Simulation summary

r2SCAN predicts that Al4Ni2HfSc in Amm2 has a permittivity at 633 nm (ε1) of -1.5 and a permittivity at 633 nm (ε2) of 21. r2SCAN gives SnNb12Sb3 in Pmmm a permittivity at 633 nm (ε1) of 3.8 and a permittivity at 633 nm (ε2) of 27. r²SCAN+rVV10 predicts that PbLa2Sb in Cmcm has a permittivity at 633 nm (ε1) of 7.0 and a permittivity at 633 nm (ε2) of 14. r2SCAN gives AlCu11Y in C2/m a permittivity at 633 nm (ε1) of -13 and a permittivity at 633 nm (ε2) of 12. r²SCAN+rVV10 gives La4GeAsS2 in P2/m a permittivity at 633 nm (ε1) of 5.1 and a permittivity at 633 nm (ε2) of 6.1. r2SCAN predicts that Ga4Pd2MgSr in R-3m has a permittivity at 633 nm (ε1) of -3.4 and a permittivity at 633 nm (ε2) of 13. r2SCAN predicts that Co2ZrIn in Fm-3m has a permittivity at 633 nm (ε1) of 12 and a permittivity at 633 nm (ε2) of 18. r²SCAN+rVV10 predicts that SnLaTe in P4/nmm has a permittivity at 633 nm (ε1) of 3.7 and a permittivity at 633 nm (ε2) of 4.8. r2SCAN gives Cu4MgSc2La in R-3m a permittivity at 633 nm (ε1) of -6.1 and a permittivity at 633 nm (ε2) of 11. r2SCAN predicts that BaNiSi2 in Pmmn has a permittivity at 633 nm (ε1) of 5.8 and a permittivity at 633 nm (ε2) of 14. r2SCAN gives Y2MoC2 in P42/mnm a permittivity at 633 nm (ε1) of 1.3 and a permittivity at 633 nm (ε2) of 15. r2SCAN predicts that Pt3Rh4Ni in I4/mmm has a permittivity at 633 nm (ε1) of -27 and a permittivity at 633 nm (ε2) of 29. r2SCAN gives BiSc4SbSe2 in P2/m a permittivity at 633 nm (ε1) of 5.4 and a permittivity at 633 nm (ε2) of 9.2. r2SCAN gives AuSi in C2/m a permittivity at 633 nm (ε1) of 17 and a permittivity at 633 nm (ε2) of 27. r2SCAN predicts that Cu10Si3 in P63/m has a permittivity at 633 nm (ε1) of -5.4 and a permittivity at 633 nm (ε2) of 27. r²SCAN+U gives RhNiO4 in P2/m a permittivity at 633 nm (ε1) of -2.7 and a permittivity at 633 nm (ε2) of 11. r2SCAN gives TaHfMg in Cmme a permittivity at 633 nm (ε1) of -7.8 and a permittivity at 633 nm (ε2) of 22. r2SCAN gives Mo2Hf in Fd-3m a permittivity at 633 nm (ε1) of 2.4 and a permittivity at 633 nm (ε2) of 41. r2SCAN gives Sc2YP3 in Immm a permittivity at 633 nm (ε1) of 8.4 and a permittivity at 633 nm (ε2) of 13. r2SCAN predicts that IrRhCo4 in F-43m has a permittivity at 633 nm (ε1) of -12 and a permittivity at 633 nm (ε2) of 23. r2SCAN gives Y2MgSn9 in P4/mmm a permittivity at 633 nm (ε1) of -29 and a permittivity at 633 nm (ε2) of 24. r²SCAN+rVV10 gives In2SrBa2Sb4 in C2/m a permittivity at 633 nm (ε1) of 14 and a permittivity at 633 nm (ε2) of 9.8. r²SCAN+rVV10 gives Sr2SnBiN in P4/mmm a permittivity at 633 nm (ε1) of -5.7 and a permittivity at 633 nm (ε2) of 14. r2SCAN gives Hf4Ge2CN in P-3m1 a permittivity at 633 nm (ε1) of -0.84 and a permittivity at 633 nm (ε2) of 17.